With PBEsol+D3(BJ), we obtain for a (11-20)-oriented surface of SnSi2CGe2 [P3m1] (3.8 Å thick film) (remark: doubtful: it includes the strain energy of another functional's geometry) a surface energy σ of 1.15 J/m2. Calculations on a (110)-oriented surface of cubic InN (8.8 Å thick film) with DFT-PBEsol yield a surface energy σ of 1.46 J/m2. With SevenNet-0 (machine-learned potential), we obtain for the (110) surface of TiMoGe2Si2 [F222] (8.4 Å film) a surface energy σ of 1.18 J/m2. Calculations on a (11-20)-oriented surface of wurtzite CdTe [P63mc] (4.7 Å thick film) with PBE+D3(BJ) (remark: doubtful: it includes the strain energy of another functional's geometry) yield a surface energy σ of 0.37 J/m2. Calculations on a (111)-oriented surface of antifluorite Mg2Ge [Fm-3m] (18.4 Å thick film) with DFT-PBE (remark: doubtful: it includes the strain energy of another functional's geometry) yield a surface energy σ of 0.57 J/m2. Calculations on the (110) surface of Cu [Fm-3m] (6.3 Å film) with PET-OMAD-S (machine-learned potential) yield a surface energy σ of 1.97 J/m2. In the lab, Cu (Fm-3m) shows a mean surface energy of 1.65 J/m² (solid-vapor). With DFT (LDA), we obtain for a (100)-oriented surface of VIrO4 (vanadium iridium oxide) [Cmmm] (9.4 Å thick film) a surface energy σ of 1.42 J/m2. Calculations on the (110) surface of Sn2F3I [Cmcm] (8.1 Å film) with DFT-PBEsol yield a surface energy σ of 0.16 J/m2. With DFT-PBEsol, we obtain for the (110) surface of TiNbSi4 [F222] (6.2 Å film) a surface energy σ of 2.67 J/m2. With PET-OMat-S (machine-learned potential), we obtain for the (10-10) surface of ZrN [P63/mmc] (8.3 Å film) a surface energy σ of 1.51 J/m2. With rigid-ion Morse (force field), we obtain for a (100)-oriented surface of ZrO2 (zirconium oxide) [P42/nmc] (9.1 Å thick film) (remark: doubtful) a surface energy σ of 2.47 J/m2. In the lab, ZrO2 (tetragonal, P42/nmc) shows a mean surface energy of 0.9 J/m² (nanostructure, surface enthalpy, nanocrystalline samples, area from XRD crystallite size, oxide melt solution calorimetry). Calculations on the (111) surface of L12 Fe3Ni [Pm-3m] (8.0 Å film) with DFT-PBEsol yield a surface energy σ of 2.49 J/m2. Calculations on the (100) surface of SnSiO4 [I-4] (8.0 Å film) with DFT (LDA) yield a surface energy σ of 0.56 J/m2. With DFT (LDA), we obtain for a (001)-oriented surface of bronze-phase TiO2 (6.3 Å thick film) (remark: doubtful: it includes the strain energy of another functional's geometry) a surface energy σ of 0.87 J/m2. When TiO2 (rutile, P42/mnm) is measured, the mean surface energy is 2.2 J/m² (anhydrous surface). With CHGNet 0.3.0 (machine-learned potential), we obtain for a (010)-oriented surface of ordered Mo0.75W0.25Si2 [Immm] (7.9 Å thick film) a surface energy σ of 0.62 J/m2. Calculations on the (111) surface of Ru [Fm-3m] (8.7 Å film) with DFT-PBE yield a surface energy σ of 2.43 J/m2. With DFT-PBE, we obtain for a (11-20)-oriented surface of CdInAlO4 (cadmium indium aluminum oxide) [R3m] (5.0 Å thick film) a surface energy σ of 0.90 J/m2. With MACE-MPA-0 (machine-learned potential), we obtain for a (010)-oriented surface of intermetallic CaSn [Cmcm] (11.5 Å thick film) a surface energy σ of 0.44 J/m2. Calculations on the (110) surface of LiNO2 [Imm2] (13.9 Å film) with DFT-PBEsol (remark: doubtful: it includes the strain energy of another functional's geometry) yield a surface energy σ of 0.11 J/m2. With DFT-r2SCAN, we obtain for the (110) surface of ThCoGa4 [Cmcm] (11.9 Å film) a surface energy σ of 1.39 J/m2. With DFT (LDA), we obtain for a (11-20)-oriented surface of BeGeAs2 [R3m] (7.6 Å thick film) a surface energy σ of 0.94 J/m2. Calculations on a (010)-oriented surface of ordered NbW0.5Mo1.5 [Cmm2] (6.8 Å thick film) with DFT-PBE (remark: doubtful: it includes the strain energy of another functional's geometry) yield a surface energy σ of 2.68 J/m2. Calculations on a (100)-oriented surface of Sb2BiBrI2 [P21] (8.7 Å thick film) with DFT (LDA) (remark: doubtful: it includes the strain energy of another functional's geometry) yield a surface energy σ of 0.15 J/m2. Calculations on a (001)-oriented surface of rock-salt RbCl [Fm-3m] (6.7 Å thick film) with DFT (LDA) (remark: doubtful: it includes the strain energy of another functional's geometry) yield a surface energy σ of 0.17 J/m2. With PET-MAD-S 1.6 (machine-learned potential), we obtain for a (11-20)-oriented surface of LiVO2 (lithium vanadium oxide) [R-3m] (6.9 Å thick film) a surface energy σ of 1.59 J/m2. Calculations on a (110)-oriented surface of intermetallic PbBi [P4/mmm] (12.5 Å thick film) with DFT-PBEsol (remark: doubtful: it includes the strain energy of another functional's geometry) yield a surface energy σ of 0.48 J/m2. Calculations on a (10-10)-oriented surface of wurtzite AlN [P63mc] (8.1 Å thick film) with PBE+D3(BJ) (remark: doubtful: it includes the strain energy of another functional's geometry) yield a surface energy σ of 2.71 J/m2. Calculations on a (0001)-oriented surface of trigonal Te [P3121] (6.0 Å thick film) with PBE+D3(BJ) yield a surface energy σ of 0.37 J/m2. With DFT-PBEsol, we obtain for the (001) surface of MgTa2O6 [P42/mnm] (18.4 Å film) a surface energy σ of 2.25 J/m2. Calculations on the (001) surface of WMo2 [Fmmm] (20.0 Å film) with SevenNet-0 (machine-learned potential) yield a surface energy σ of 2.48 J/m2. With MACE-MPA-0 (machine-learned potential), we obtain for a (010)-oriented surface of In2GaSb3 (indium gallium antimonide) [Imm2] (13.8 Å thick film) a surface energy σ of 0.40 J/m2. With DFT-PBEsol, we obtain for the (11-20) surface of BaZrS3 [P3m1] (4.5 Å film) a surface energy σ of 0.26 J/m2.